First-principles data

Compound & Symmetry & Functional & Bulk modulus [GPa] & lab value \\
\hline
ScVInC & P-6m2 & PET-OMat-S (machine-learned potential) & 103 & - \\
zirconium germanate & P-421m & SevenNet-l3i5 (machine-learned potential) & 194 & ZrGeO4 (I41/a): bulk modulus = 238 GPa \\